Computed values

According to LAK with a full core hole on r2SCAN geometries, the O atom (of those within 4 Å) whose 1s level changes most at an O vacancy (charge 0) in amorphous phase of In-Ga-Zn-O with 4:2:3 cation stoichiometry (remark: such values missed their lab check; a learned potential made the glass; some sites may ionize in a larger cell; some sites include a lasting rearrangement of the glass) has a mean O K-edge absorption onset over the 4 sites bonded to 1 In, 1 Ga and 1 Zn (cross-section threshold 0.25 Mb, 1 eV broadening, calibrated to the measured ZnO peak) of 531.54 eV, a spectral center of mass of the oxygen K-edge XAS within 528–548 eV, after 1 eV broadening and alignment to the measured ZnO peak, mean over 23 sites of 538.47 eV, an O K-edge absorption centroid (528–548 eV, 1 eV broadening, calibrated to the measured ZnO peak, minimum over 23 sites) of 537.99 eV, an O K-edge absorption centroid (528–548 eV, 1 eV broadening, calibrated to the measured ZnO peak, maximum over 23 sites) of 538.97 eV, a dispersion (1 s.d.) of oxygen K-edge X-ray absorption centroids across 23 sites of 0.25 eV and an O K-edge XAS centroid (528–548 eV, 1 eV broadening, calibrated to the measured ZnO peak, averaged over the 3 O sites bonded to 2 In, 1 Ga and 1 Zn) of 538.56 eV. At the LAK on r2SCAN geometries level, an O atom (bonded to 3 Ga; 3.19 Å from the defect) at an O vacancy (charge 0; the missing O was bonded to 1 In, 2 Ga and 1 Zn; nearest metals Ga at 1.5 Å, Zn at 1.8 Å, In at 2.3 Å, Ga at 2.8 Å and Zn at 3.1 Å) in amorphous phase of In-Ga-Zn-O with 1:4:1 cation stoichiometry (remark: such values missed their lab check; a learned potential made the glass) shows an oxygen-17 quadrupolar coupling C_Q of 4.54 MHz. At the HSE06 ΔSCF on r2SCAN+rVV10 geometries level, an F atom (bonded to C) of intact adsorbed CH2F2 on bare α-Al2O3(0001) (coverage 0.73 per nm²) (remark: its lab check passed, but had no case like this) shows a BE(F 1s) relative to E_vac of the surface prior to adsorption (single-line experimental calibration) of 693.94 eV. At the HSE06 hybrid DFT level, W on Hf's site next to interstitial O in HfZrO4 (Pc) (polar orthorhombic phase, Hf and Zr in alternate (001) planes, charge -2, spin 1, about C1 symmetry, nucleus: O with 1 W at 2.01 Å, 1 Zr at 2.11 Å and 1 Hf at 2.15 Å, 2.01 Å from the atom with the most spin) shows a smallest-magnitude principal value of the ¹⁷O hyperfine tensor of 2.16 MHz, a ¹⁷O HFC principal value Aii (second largest in magnitude) of -2.37 MHz, a ¹⁷O principal hyperfine coupling constant (largest in magnitude) of 6.23 MHz and a core contribution to the ¹⁷O Fermi contact term of 1.57 MHz. According to r2SCAN on r2SCAN+rVV10 geometries, a surface Si atom (bonded to Si, and to 3 F of the adsorbate; 2.3 Å above the adsorbate-free surface's top heavy atom) beside reacted ClF3 (split into Cl (on Si) and 3 × F (on Si)) on fully H-covered Si(110) (one terminal H per top Si) (surface coverage 0.80 nm⁻²) (remark: other products may be lower) has a ground-state Bader charge of Si of 2.17 e and a Bader charge of Si with the core hole (hole charge included) of 2.21 e. According to HSE06-D3(BJ)//r2SCAN+rVV10, the reaction AsH2C(CH3)3(g) → AsHC(CH3)3* + H* (dissociative adsorption) at the two atoms of one dimer (bare As and bare As) on clean β2(2×4)-reconstructed GaAs(001) (top dimer, 2.55 nm² surface cell) (remark: r2SCAN+rVV10 missed its lab check on barriers; a higher saddle may lie on the way) has a transition-state energy relative to the separated reactants of 1.55 eV and a reverse barrier height Eb,rev of 0.53 eV. According to r2SCAN on HSE06 geometries, C on O's site next to Si on Hf's site in monoclinic HfO2 (P21/c) (charge -1, spin 1/2, on the O site with 4 Hf at a mean 2.20 Å, about C1 symmetry, nucleus: O with 1 Si at 1.66 Å and 2 Hf at 2.06 to 2.14 Å, 2.74 Å from the atom with the most spin) (remark: this charge is never the stable one) has a nuclear quadrupole coupling constant of ¹⁷O of -2.07 MHz and a local spin population from Voronoi analysis of 0.015 electrons. According to r2SCAN meta-GGA, titanium grain boundary diffusion in fcc rhodium at the Σ9 (221)[11̄0] symmetric tilt GB (remark: this method missed its lab check) has a Q ∥ [11̄0] (incl. any defect formation) of 2.28 eV, a Q ∥ [114̄] (incl. any defect formation) of 2.61 eV, an activation energy in the easiest direction minus the bulk value of -1.45 eV and a minimum Qgb plus segregation energy, relative to lattice diffusion of -1.63 eV. According to LDA on r2SCAN+rVV10 geometries, a shorted capacitor of polar (Pca21) Hf0.5Zr0.5O2 (001) between Si-ended CoSi2(001) electrodes (8 cation planes thick, ordered alloy, fluorite-type CoSi2 strained to fit the film, abrupt single-domain model, polarization counted from cubic fluorite, with 1/2 O removed and 1/2 F added for each outermost cation at its top interface, polarized away from the top interface) (remark: not checked against measurements; the electrode is strained by up to 5.1%) has an out-of-plane internal field E_int in the film (positive if parallel to the polarization) of 1.8 MV/cm. According to optB88-vdW//rev-vdW-DF2, the reaction 5 MoCl4(g) + 29/3 SiH3CH3(g) → Mo5Si3(s) + 20/3 SiHCl3(g) + 67/6 H2(g) + 29/3 CH3(g) (remark: this method missed its lab check, putting depositions too far uphill) has a ΔE_elec of reaction of 5.33 eV, a ΔG at 200 °C with each gas at 1 bar of -2.76 eV, a ΔG at 300 °C with each gas at 1 bar of -4.17 eV and a ΔG at 400 °C with each gas at 1 bar of -5.60 eV. At the B3LYP-D4/C-PCM level, the first transition state in the aqueous cleavage of the Si-N bond of Si(NHSiH3)(NH2)2-NHSiH3 (a cluster model of silicon nitride) by HF2⁻ with NH4⁺ (3 further explicit waters, etchant at 1 mol/L, its parts already together, associative path; at this point: Si-F forms) shows a length of the Si–N bond to the leaving group of 1.709 Å, a magnitude of the unstable-mode frequency of 94 cm^-1, an incipient Si–F bond length of 2.344 Å and an angle between the forming bond and the leaving-group bond of 79 °. At the optB88-vdW//rev-vdW-DF2 level, the reaction Cu(hfac)* → Cu* + hfac* on Al/Cu-terminated θ-CuAl2(101) (hfac: hexafluoroacetylacetonate) (remark: the same calculation in rev-vdW-DF2 missed its lab check; the saddle has no imaginary mode on a rigid slab; the surface itself rearranges; the barrier may be far too high, as the path may not begin at the reactant's lowest pose) shows an activation energy from the adsorbed reactant of 0.47 eV.